Computed values

crystal	system	method	minimum Ce bond length at the lowest-energy domain-wall site [Å]	Ce Bader charge at the energetically favored wall site [e]	shortest bond length of Ce in the energetically favoured domain [Å]	AIM charge of Ce (Bader partitioning) in the domain of lowest energy [e]
cerium substituted on the zirconium site at the 180° domain wall on (010) in ferroelectric Pca2_1 ZrO$_2$	with the tetragonal pattern reversed and the polar layers in register, which is locally Pbca, charge 0, defect at (0, 0, 0) of the non-polar parent's cell, one defect per 54 Å² of wall	r2SCAN+rVV10	2.14	2.41	2.13	2.41